Simulation summary

Sr2MnTiO6 [Fm-3m] by r²SCAN+rVV10 => average surface energy of the equilibrium crystal shape 1.61 J/m^2, Wulff shape flatness 1, Wulff shape elongation 1, Wadell sphericity of the Wulff polyhedron 0.98, 5 nm particle formation energy -2.989 eV atom⁻¹
Ag4SO4Te [P213] by r2SCAN => net spin moment 0.00 μB per atom
CaCdTeO5 [C2] by r2SCAN => average volume per atom 13.0 Å^3/atom
lithium vanadium fluoride LiVF6 [P21] by r²SCAN+U+rVV10 => net spin moment 0.00 μB per atom